r2SCAN predicts that Co3 Mo1 W1 (Cc, No. 9) has a volume of 12.3 A^3/atom.